| formula | space group | system | theory | result |
|---|---|---|---|---|
| Cu₄Y₃Ge₄ | Immm, orthorhombic | - | HISS | calculated energy gap 0.00 eV |
| ordered Cs₁.₅Rb₀.₅O | P-4m2, tetragonal | - | SevenNet-l3i5 (machine-learned potential) | ΔH_f -0.87 eV per atom |
| Co₃Si | P6₃/mmc, hexagonal | uniaxial [0001] strain of +2% | PBEsol | density of states N(E) averaged over approximately E_F ± 0.2 eV 1.137 states/eV per atom; E_strain 5.466 meV atom⁻¹; axial stress under uniaxial loading (tensile positive) 8.585 GPa |
| Mg2ZrRu4Ge | P4/mmm | - | SOGGA | density of states N(E) averaged over approximately E_F ± 0.2 eV 0.950 states/eV per atom |